Nb-Ta-Mo compound Nb₂TaMo₃ (space group P4mm, #99) by PET-OMat-S (machine-learned potential) => volume 16.9 Å³/atom
TaNbSi₂C₄ (space group P3m1, #156), (101̄0) biaxial strain, ε∥ = -4.5%, ε⊥ = 0 by DFT-HSE06 (remark: doubtful) => density of states within about 0.2 eV of the Fermi level 0.250 states/eV per atom
zirconium aluminum boride Zr₂AlB₆ (space group R3̄m, #166) by PET-OMAD-S (machine-learned potential) => volume 9.7 Å³/atom
A15 V₃Ge, ε_[001] = -1.5%, uniaxial by PET-OMAD-S (machine-learned potential) (remark: without LO-TO splitting) => top optical phonon 280 cm-1
Sr₄Sb₂O (space group I4mm, #107) by DFT (LDA) (remark: doubtful) => mean electronic relative permittivity 9.898, long-wavelength refractive index (mean over directions) 3.146
NbSnS₂Se₂ (space group P1̄, #2) by r2SCAN+D3(BJ) => lattice constant a 3.616 Å, lattice constant b 6.553 Å, lattice constant c 6.947 Å, density 5.137 g/cm³, mean distance to the nearest neighbour 2.533 Å, mean distance from Nb to its 6 nearest neighbours 2.563 Å
yttrium titanium oxide Y₃TiO (space group Pm3̄m, #221), lattice fixed to that of Y₃ZrO by OFR2 => density of states within about 0.2 eV of the Fermi level 1.500 states/eV per atom
hafnium zinc nitride Hf₂ZnN (space group P6₃/mmc, #194) by DFT-r2SCAN => volume 15.5 Å³/atom
mercury cadmium selenide HgCd₃Se₄ (space group P4̄3m, #215), lattice fixed to that of HgZn₃Se₄ by DD-r2SCANH+SOC => computed band gap 1.51 eV
calcium scandium tungsten oxide Ca₂ScWO₆ (space group C2/m, #12) by DFT-HSE06 => volume 12.1 Å³/atom
α-rhombohedral B by PET-OMAD-S (machine-learned potential) => shear modulus (Hill average) 210.7 GPa, Young's modulus (Hill average) 464.6 GPa, elastic constant C11 449.5 GPa, elastic constant C12 60.67 GPa, elastic constant C13 42.70 GPa, elastic constant C33 569.1 GPa; vs measured: B (phase not stated): Young's modulus 441 GPa (approximate); B (β-rhombohedral (R-105), R-3m): shear modulus 203 GPa (sound velocity)
rubidium barium mercury arsenide RbBaHgAs (space group F4̄3m, #216) by PET-OMAD-S (machine-learned potential) => bulk modulus 27 GPa
TiNb3 (space group P4/mmm) by revTPSS => density of states within about 0.2 eV of the Fermi level 1.647 states/eV per atom, mean Fermi velocity 4.030 10⁵ m/s
InGa₃PSb₃ (space group P3m1, #156) by PET-OMAD-S (machine-learned potential) => lowest optical phonon at the zone centre (negative if imaginary) 28.61 cm⁻¹
HgZn4Te5 (space group P3m1) by Stillinger-Weber (force field) => elastic constant C44 16.19 GPa, Poisson's ratio (Hill average) 0.332, longitudinal speed of sound in a polycrystal 3.464 km/s, transverse speed of sound in a polycrystal 1.736 km/s, elastic Debye temperature 187.8 K
MoPt (space group Pmma), -1.6% biaxial strain in the (010) plane by DFT-r2SCAN => volume 14.8 Å³/atom
WVSiGe₃ (space group Cm, #8) by DFT-PBEsol => density of states within about 0.2 eV of the Fermi level 0.365 states/eV per atom, shear modulus (Hill average) 142.3 GPa, Young's modulus (Hill average) 337.1 GPa, Drude plasma energy (mean over directions) 3.671 eV, resistivity times mean free path, ρλ (mean over directions) 16.81 10⁻¹⁶ Ω m², Poisson's ratio (Hill average) 0.184
Ni4Au (space group C2/m) by r2SCAN+rVV10 => computed band gap 0.00 eV
silver zirconium phosphide Ag₂ZrP₂ (space group P3̄m1, #164) by DFT (LDA) => volume 17.4 Å³/atom
tetragonal SiS₂ (space group I4̄2d, #122), ε_[110] = +2.25%, uniaxial by HSE12s => computed band gap 4.37 eV
cesium potassium zirconium fluoride CsKZrF₆ (space group P312, #149) by WC (remark: doubtful: it includes the strain energy of another functional's geometry) => energy of formation -3.43 eV/atom
barium strontium aluminum oxide BaSr₂AlO (space group P4/mmm, #123) by SevenNet-0 (machine-learned potential) (remark: without LO-TO splitting) => top optical phonon 219 cm-1
Pt-Au-Zn compound PtAu₂Zn (space group P4/mmm, #123), lattice fixed to that of NiAu₂Zn by rMS-RPBEl => density of states within about 0.2 eV of the Fermi level 0.225 states/eV per atom
VPt4 (space group I4/m) by DFT-HSE06 => energy of formation -0.42 eV/atom